Simulation summary

tetragonal Al1 Ga1 P2 (space group P-4m2, no. 115); GGA-PBE; volumetric mass density: 3.157 g/cm3; mean NN distance: 2.382 angstrom; avg. distance from Al to its 4 NNs: 2.380 angstrom; avg. distance from Ga to its 4 NNs: 2.388 angstrom
trigonal Mo2 S3 Te1 (space group P3m1, no. 156), neutral point defect Mo_S (site 1 of 6), pure-element reservoirs, 36-atom supercell; rev-vdW-DF2; defect formation energy: 5.37 eV
rhombohedral Bi3 Pt2 Sb1 (space group R-3, no. 148), point defect Pb_Sb, 1 in every 4 substituted; GGA-PBEsol; average DOS within approximately ±0.4 eV of the Fermi level: 0.377 states/eV per atom
layered hexagonal ScN, point defect C_N, 1 in every 16 substituted; GGA-PBE; substitutional energy: 4.02 eV
orthorhombic Ga1 In1 P2 (space group Pmn2₁, no. 31), ε_biaxial = -2.25%, strain plane (001); HSE; theoretical largest E_g near the Fermi energy: 1.716 eV; theoretical occupied-unoccupied gap: 1.716 eV; vs lab value: unstrained Ga0.5In0.5P (alloy, F-43m): band gap = 1.92 eV (298 K, totally disordered alloy, near 1:1 Ga:In)
PbSb2O6-type SrSb2O6 (space group P-31m); GGA-PBEsol; formation enthalpy: -2.02 eV atom⁻¹
FeW (space group Pm-3m); DFT-LDA; magnetization M: 0.81 Bohr magnetons per atom
Ru (space group Fm-3m), (001) surface, 7.5 Å film; PBE+SOC; average DOS within approximately ±0.2 eV of the Fermi level: 1.372 states/eV per atom
monoclinic C8 Hf1 Si7 (space group Pm, no. 6), neutral point defect V_Si (site 2 of 7), 32-atom host supercell; r²SCAN (remark: doubtful: the cell, or its vacuum, may be too small for this result); average nearest-neighbor outward relaxation at the defect site: 0.239 angstrom; greatest distance moved by any host atom: 1.149 angstrom
gamma-LiAlO₂, (001) slab, film 4.7 angstroms in thickness; rigid-ion Morse (force field); specific surface energy: 2.00 J/m2
rhombohedral Mg1 Sb1 Se3 (space group R-3, no. 148); HSE; theoretical bandgap: 1.65 eV
monoclinic Al1 As3 Ga1 In2 P1 (space group Cm, no. 8), (010) slab, film 4.1 angstroms in thickness; PBE0@PBE; EA: 3.06 eV